Relaxed structures from a DFT study of Y on Ta's site at the 1/2⟨111⟩ edge dislocation in Ta (Im-3m)

They can include metastable forms and reference structures, such as a clean host or a free molecule. Learned potentials proposed many of the starting structures, and made any amorphous part.

The defect in the perfect supercell (Ta215Y), relaxed in PBEsol with the first 40 atoms held:
216
Lattice="22.7373 0 0 11.3687 20.8855 4.0194 0 0 8.0389" pbc="T T T"
Ta 14.211 0 0
Ta 15.158 0 2.68
Ta 15.158 9.283 2.68
Ta 9.474 13.924 2.68
Ta 12.316 13.924 2.68
Ta 15.158 13.924 2.68
Ta 18 13.924 2.68
Ta 14.211 2.321 4.019
Ta 14.211 6.962 4.019
Ta 14.211 11.603 4.019
Ta 22.737 16.244 4.019
Ta 25.58 16.244 4.019
Ta 28.422 16.244 4.019
Ta 13.263 0 5.359
Ta 13.263 9.283 5.359
Ta 10.421 13.924 5.359
Ta 13.263 13.924 5.359
Ta 16.106 13.924 5.359
Ta 18.948 13.924 5.359
Ta 24.632 18.565 5.359
Ta 27.474 18.565 5.359
Ta 12.316 11.603 6.699
Ta 15.158 11.603 6.699
Ta 20.843 16.244 6.699
Ta 23.685 16.244 6.699
Ta 26.527 16.244 6.699
Ta 29.369 16.244 6.699
Ta 14.211 9.283 8.039
Ta 11.369 13.924 8.039
Ta 14.211 13.924 8.039
Ta 17.053 13.924 8.039
Ta 25.58 18.565 8.039
Ta 13.263 11.603 9.379
Ta 16.106 11.603 9.379
Ta 21.79 16.244 9.379
Ta 24.632 16.244 9.379
Ta 27.474 16.244 9.379
Ta 30.316 16.244 9.379
Ta 23.685 18.565 10.719
Ta 26.527 18.565 10.719
Ta 4.755 2.299 1.346
Ta 7.589 2.315 1.344
Ta 10.427 2.317 1.342
Ta 13.265 2.32 1.341
Ta 16.101 2.32 1.338
Ta 18.939 2.313 1.341
Ta 21.774 2.31 1.343
Ta 4.754 6.981 1.345
Ta 7.589 6.965 1.343
Ta 10.426 6.965 1.342
Ta 13.265 6.963 1.341
Ta 18.938 6.969 1.341
Ta 21.775 6.973 1.343
Ta 1.865 2.226 1.384
Ta 24.6 7.056 1.382
Ta 6.649 4.641 2.684
Ta 9.481 4.641 2.688
Ta 12.319 4.641 2.68
Ta 15.156 4.641 2.68
Ta 17.993 4.641 2.678
Ta 20.824 4.641 2.682
Ta 23.663 4.642 2.67
Ta 6.64 9.288 2.679
Ta 9.478 9.285 2.679
Ta 12.317 9.284 2.679
Ta 17.995 9.287 2.679
Ta 20.832 9.288 2.681
Ta 23.673 9.311 2.686
Ta 26.528 9.292 2.678
Ta 20.842 13.925 2.68
Ta 23.683 13.927 2.681
Ta 3.825 4.638 2.772
Ta 2.842 2.306 4.02
Ta 5.695 2.311 4.02
Ta 8.538 2.316 4.021
Ta 11.375 2.318 4.021
Ta 17.047 2.318 4.018
Ta 19.884 2.316 4.019
Ta 22.727 2.311 4.018
Ta 5.695 6.971 4.021
Ta 8.538 6.966 4.02
Ta 11.375 6.964 4.02
Ta 17.047 6.964 4.018
Ta 19.884 6.967 4.018
Ta 22.727 6.971 4.02
Ta 25.58 6.976 4.019
Ta 8.529 11.605 4.018
Ta 11.371 11.605 4.019
Ta 17.051 11.606 4.019
Ta 19.892 11.607 4.02
Ta 22.735 11.607 4.021
Ta 25.579 11.611 4.019
Ta 28.423 11.607 4.018
Ta 11.367 16.241 4.02
Ta 14.211 16.238 4.019
Ta 17.055 16.24 4.019
Ta 19.896 16.244 4.02
Ta 31.263 16.243 4.019
Ta 11.361 20.874 4.02
Ta 14.211 20.864 4.019
Ta 17.061 20.873 4.021
Ta 19.903 20.88 4.02
Ta 22.741 20.882 4.02
Ta 28.418 20.883 4.02
Ta 31.256 20.88 4.019
Ta 24.597 4.643 5.267
Ta 16.104 -0.002 5.36
Ta 4.759 4.641 5.369
Ta 7.597 4.642 5.358
Ta 10.429 4.641 5.361
Ta 13.266 4.642 5.358
Ta 16.103 4.641 5.359
Ta 18.941 4.642 5.351
Ta 21.773 4.641 5.355
Ta 7.589 9.287 5.359
Ta 10.427 9.287 5.359
Ta 16.104 9.285 5.359
Ta 18.944 9.286 5.359
Ta 21.782 9.29 5.358
Ta 24.63 9.293 5.362
Ta 27.485 9.311 5.352
Ta 7.58 13.924 5.36
Ta 21.789 13.926 5.359
Ta 24.631 13.93 5.359
Ta 27.475 13.927 5.357
Ta 10.417 18.56 5.357
Ta 13.263 18.551 5.357
Ta 16.109 18.553 5.36
Ta 18.95 18.563 5.36
Ta 21.792 18.563 5.36
Ta 30.312 18.561 5.36
Ta 3.821 2.227 6.657
Ta 6.647 2.31 6.696
Ta 9.484 2.313 6.698
Ta 12.32 2.32 6.701
Ta 15.156 2.32 6.698
Ta 17.995 2.317 6.697
Ta 20.833 2.317 6.696
Ta 23.668 2.301 6.693
Ta 6.647 6.972 6.696
Ta 9.483 6.969 6.698
Ta 12.32 6.963 6.7
Ta 15.156 6.963 6.698
Ta 17.995 6.966 6.697
Ta 20.833 6.968 6.695
Ta 23.666 6.983 6.694
Ta 26.557 7.056 6.655
Ta 6.636 11.608 6.701
Ta 9.478 11.607 6.699
Ta 17.998 11.605 6.699
Ta 20.84 11.606 6.699
Ta 23.682 11.615 6.699
Ta 26.527 11.617 6.702
Ta 9.473 16.244 6.699
Ta 12.316 16.241 6.701
Ta 15.159 16.239 6.699
Ta 18.002 16.242 6.699
Ta 12.305 20.857 6.706
Ta 15.161 20.875 6.697
Ta 18.009 20.879 6.7
Ta 20.846 20.882 6.699
Ta 23.686 20.883 6.699
Ta 29.363 20.881 6.699
Ta 32.202 20.882 6.7
Y 2.842 4.641 8.039
Ta 5.793 4.64 8.044
Ta 8.556 4.641 8.042
Ta 11.374 4.641 8.04
Ta 14.211 4.641 8.039
Ta 17.048 4.642 8.038
Ta 19.866 4.641 8.036
Ta 22.629 4.643 8.033
Ta 5.692 9.294 8.038
Ta 8.534 9.288 8.039
Ta 11.373 9.285 8.039
Ta 17.05 9.286 8.038
Ta 19.887 9.288 8.038
Ta 22.729 9.295 8.038
Ta 25.58 9.304 8.039
Ta 8.527 13.925 8.04
Ta 19.895 13.924 8.038
Ta 22.736 13.928 8.039
Ta 25.579 13.93 8.039
Ta 28.423 13.927 8.038
Ta 11.368 18.561 8.04
Ta 14.211 18.556 8.039
Ta 17.055 18.561 8.038
Ta 19.898 18.561 8.039
Ta 22.739 18.562 8.039
Ta 28.419 18.563 8.039
Ta 31.261 18.563 8.04
Ta 16.101 6.963 9.377
Ta 7.581 11.606 9.379
Ta 10.423 11.605 9.379
Ta 18.944 11.607 9.379
Ta 21.785 11.609 9.376
Ta 24.632 11.617 9.375
Ta 27.477 11.613 9.379
Ta 10.419 16.242 9.379
Ta 13.263 16.239 9.379
Ta 16.107 16.241 9.377
Ta 18.948 16.243 9.378
Ta 13.263 20.875 9.381
Ta 16.118 20.857 9.373
Ta 18.959 20.88 9.377
Ta 21.796 20.881 9.379
Ta 30.312 20.883 9.379
Ta 33.15 20.88 9.379
Ta 26.527 13.929 10.718
Ta 29.371 13.926 10.718
Ta 12.313 18.555 10.719
Ta 15.158 18.551 10.722
Ta 18.006 18.559 10.721
Ta 20.846 18.561 10.719
Ta 29.367 18.564 10.718
Ta 32.209 18.562 10.718
